First-principles data

compound	space group	case	theory	remark	result
Ni<sub>2</sub>CoMgC	P4/mmm, tetragonal	-	AM05	-	enthalpy of formation -0.15 eV per atom
Zn<sub>2</sub>Cu<sub>4</sub>Y	I4/mmm, tetragonal	+1.5% biaxial strain parallel to (001)	HSE06	-	D(E) averaged from about 0.2 eV below to about 0.2 eV above E<sub>F</sub> 0.398 states/eV per atom; total energy per atom referenced to zero strain 4.370 meV/atom; mean in-plane stress (negative in compression) 2.867 GPa
In<sub>4</sub>SiGe<sub>3</sub>P<sub>4</sub>	Cm, monoclinic	-	HSE06	-	m<sub>e</sub>* 0.08 m0
MgRb<sub>2</sub>I<sub>3</sub>Cl	Immm, orthorhombic	-	AK13	-	mean clamped-ion dielectric constant 2.663; directionally averaged long-wavelength refractive index 1.632
MoTi<sub>3</sub>C<sub>4</sub>	R-3m, rhombohedral	-	PBEsol	-	cell length a 3.034 Å; lattice parameter c 29.91 Å; D<sub>calc</sub> 6.011 g/cm3; average nearest-neighbour interatomic distance 2.147 Å
HfYSb	P4/nmm, tetragonal	-	HSE06	-	lowest optical-branch frequency at the BZ center (negative for an imaginary mode) 90.34 cm^-1
VZnAgO<sub>4</sub>	I-4, tetragonal	+1.6% biaxial strain parallel to (100), zero out-of-plane strain	HISS	-	computed band gap 4.83 eV
TiHfSi	I4/mmm, tetragonal	-	PBEsol	-	V/N 16.7 Å³ per atom
CdHg4Se5	Imm2	-	Stillinger-Weber (force field)	-	V/N 28.1 Å³ per atom
fergusonite lutetium niobate	-	-	optB88-vdW	doubtful: it includes the strain energy of another functional's geometry	enthalpy of formation -3.48 eV per atom
Sn<sub>3</sub>RhLa	I4mm, tetragonal	-	HSE06	-	computed band gap 0.00 eV
rock-salt InN	Fm-3m	+1.5% uniaxial strain along [110]	GFN1-xTB (tight binding)	-	lowest optical-branch frequency at the BZ center (negative for an imaginary mode) 246.8 cm^-1
AgAl<sub>3</sub>Sc<sub>2</sub>Se<sub>8</sub>	Imm2, orthorhombic	-	PBEsol	doubtful: the gap is so narrow that the bands may be inverted	harmonic average of the effective mass of holes over crystal directions 0.378 m0
Sc<sub>4</sub>CaSrO<sub>8</sub>	F-43m, cubic	+0.75% biaxial strain parallel to (110)	rigid-ion Morse (force field)	without LO-TO splitting	highest optical phonon frequency at Γ 785 cm^-1
Ni<sub>2</sub>RuW	I4/mmm, tetragonal	-	PBEsol	-	enthalpy of formation -0.03 eV per atom
BaMoRuAs2	I-4m2	-	mBEEF	-	enthalpy of formation -0.60 eV per atom